Calculated properties

[DFT-PBEsol] Co2 La1 Si2 Zr1 (P-3m1): bulk modulus = 122 GPa
[DFT-PBEsol] Si1 Y3 Zn2 (P4/mmm): bulk modulus = 72 GPa
[PET-OMat-S (machine-learned potential)] Ag1 As2 Au3 Ba4 P2 (Imm2): bulk modulus = 54 GPa
[optPBE-vdW] Sr2YAuO6 (Fm-3m): bulk modulus = 132 GPa
[DFT-r2SCAN] Mo3 Ni2 V3 (R32) (remark: doubtful): bulk modulus = 233 GPa
[DFT-PBEsol] Co3Ag2Al (C2/m): bulk modulus = 156 GPa
[DFT-PBEsol] B33 HfNi: bulk modulus = 165 GPa
[HISS] As2 Be1 Cs2 K2 (R-3m): bulk modulus = 15 GPa
[SevenNet-l3i5 (machine-learned potential)] Ag4 Sr1 (I4/mmm): bulk modulus = 56 GPa
[vdW-DF3-opt2] Ca2 Mg1 Se3 (P-3m1): bulk modulus = 55 GPa
[DFT-PBEsol] MoZrCrRu (P4mm): bulk modulus = 222 GPa
[DFT (LDA)] ordered Cd0.25Zn0.75S0.5Se0.5 (Amm2): bulk modulus = 73 GPa